Simulation summary

Task: estimate the B2GP-PLYP-D3(BJ)//ωB97X-D3(BJ) result for the reaction Ga(OAc)(g) + e⁻ → Ga⁻(g) + OAc(g) (remark: not checked against measurements; an atom's spin-orbit lowering may be too small).
Answer: 0 K thermochemical limit for the reaction 4.54 eV

Q: What does CCSD(T)//ωB97X-D3(BJ) give for the gas-phase dissociative ionization e⁻ + ScMe2(OH) → ScMe2 + OH⁺ + 2 e⁻ (remark: not checked against measurements)?
A: The 0 K thermochemical limit for the reaction is 18.66 eV.

Task: estimate the ωB97M-V//ωB97X-D3(BJ) result for the gas-phase dissociative electron attachment e⁻ + ZnCl(OtBu) → Zn(OtBu)⁻ + Cl (remark: not checked against measurements).
Answer: 0 K thermochemical limit for the reaction 2.81 eV

Q: What does PBE0-D3(BJ)//ωB97X-D3(BJ) give for the gas-phase dissociative ionization e⁻ + CuEt → Cu + C2H5⁺ + 2 e⁻ (remark: not checked against measurements)?
A: The 0 K thermochemical limit for the reaction is 10.22 eV.

Task: estimate the ωB97M-V//ωB97X-D3(BJ) result for the gas-phase ion-pair formation e⁻ + AlH(OiPr) → AlH⁻ + OiPr⁺ (rearranged) + e⁻ (remark: not checked against measurements).
Answer: 0 K thermochemical limit for the reaction 8.82 eV

Q: What does r2SCAN-D4//ωB97X-D3(BJ) give for the gas-phase dissociative electron attachment e⁻ + InCl(OMe) → In(OMe) + Cl⁻ (remark: not checked against measurements)?
A: The 0 K thermochemical limit for the reaction is -1.34 eV.

Task: estimate the r2SCAN-D4//ωB97X-D3(BJ) result for dissociative electron attachment to gas-phase AlH(AsH3) producing AlH⁻ and AsH3 (remark: not checked against measurements; the neutral has a lower form).
Answer: 0 K thermochemical limit for the reaction -0.16 eV

Task: estimate the CCSD(T)//ωB97X-D3(BJ) result for the gas-phase dissociative electron attachment e⁻ + Zr(NEtMe) → Zr⁻ + NEtMe (remark: not checked against measurements; a ground state's spin is unsure; an atom's spin-orbit lowering may be too small).
Answer: 0 K thermochemical limit for the reaction 3.30 eV

Task: estimate the B2GP-PLYP-D3(BJ)//ωB97X-D3(BJ) result for the gas-phase dissociative electron attachment e⁻ + PdCl → Pd⁻ + Cl (remark: not checked against measurements).
Answer: 0 K thermochemical limit for the reaction 2.31 eV

Task: estimate the ωB97M-V//ωB97X-D3(BJ) result for the gas-phase DEA reaction RuO(OH)2 + e⁻ → Ru(OH)2⁻ + O (remark: not checked against measurements; a ground state's spin is unsure).
Answer: 0 K thermochemical limit for the reaction 2.91 eV

Task: estimate the CCSD(T)//ωB97X-D3(BJ) result for dissociative ionization of gas-phase AlH(SH) by electron impact to give Al(SH)⁺ + H + 2e⁻ (remark: not checked against measurements).
Answer: 0 K thermochemical limit for the reaction 10.36 eV

Task: estimate the CCSD(T)//ωB97X-D3(BJ) result for the gas-phase dissociative ionization e⁻ + CH2CHO → CH2=C=O + H⁺ + 2 e⁻ (parent molecule: vinoxy radical) (remark: not checked against measurements).
Answer: 0 K thermochemical limit for the reaction 15.12 eV

Task: estimate the r2SCAN-D4//ωB97X-D3(BJ) result for the gas-phase dissociative electron attachment e⁻ + GaMe2Et → GaMeEt⁻ + CH3 (remark: not checked against measurements).
Answer: 0 K thermochemical limit for the reaction 2.04 eV

Task: estimate the PBE0-D3(BJ)//ωB97X-D3(BJ) result for the gas-phase dissociative electron attachment e⁻ + SeMe(NHMe) → SeMe + NHMe⁻ (remark: not checked against measurements).
Answer: 0 K thermochemical limit for the reaction 1.89 eV

Task: estimate the PBE0-D3(BJ)//ωB97X-D3(BJ) result for the gas-phase dissociative electron attachment e⁻ + ZrCl3(Me-amd) → ZrCl2(Me-amd)⁻ + Cl (Me-amd: N,N'-dimethylacetamidinato) (remark: not checked against measurements; a ground state's spin is unsure).
Answer: 0 K thermochemical limit for the reaction 4.28 eV

Task: estimate the r2SCAN-D4//ωB97X-D3(BJ) result for the gas-phase dissociative ionization e⁻ + GeEt3Cl → GeEt3 + Cl⁺ + 2 e⁻ (remark: not checked against measurements).
Answer: 0 K thermochemical limit for the reaction 17.49 eV